Calculated properties

Within PBEsol ΔSCF on r2SCAN+rVV10 geometries, a surface Ru atom (bonded to H and 9 Ru; 1.2 Å below the adsorbate-free surface's top heavy atom; one of 3 alike) beside intact adsorbed AlEt3 on (2×2)-O/Ru(0001) (0.25 ML, hcp hollow) (areal coverage of 0.99 per square nanometer) (remark: its lab check passed, but had no case like this) is found to have a core-level Ru 3d5/2 binding energy (from the Fermi level, calibrated to one measured line) of 279.63 eV and a core-level Ru 3d5/2 binding-energy shift (relative to the substrate's own line) of -0.36 eV.
A surface Ru atom (bonded to H, 6 Al and 4 Ru, and to C and Pt of the adsorbate; 0.2 Å above the adsorbate-free surface's top heavy atom) beside reacted Pt(MeCp)Me3 (split into C8H12Pt (on Al and Ru), CH3 (on Al and Ru) and H (on Ru)) on bare RuAl(110) (coverage 1.00 per nm²) was studied in RPBE ΔSCF on r2SCAN+rVV10 geometries (remark: its lab check passed, but had no case like this; its calibration, in a metal, may not carry over; other products may be lower), where its core-level Ru 3d5/2 binding energy (from the Fermi level, calibrated to one measured line) equals 279.28 eV.